Simulation summary

At the r²SCAN+SOC level, La4Ag3Sn (I4/mmm) shows a mean density of states in a window of roughly ±0.2 eV centred on EF of 1.018 states/eV per atom.
According to r²SCAN+SOC, a Hf2Zr2NbN5(110) slab (I4mm) (6.7 Å film) has a mean density of states in a window of roughly ±0.2 eV centred on EF of 0.279 states/eV per atom.